First-principles data

YThFe2B2 in P4mm
functional: DFT (r2SCAN)
E_form: -0.26 eV atom⁻¹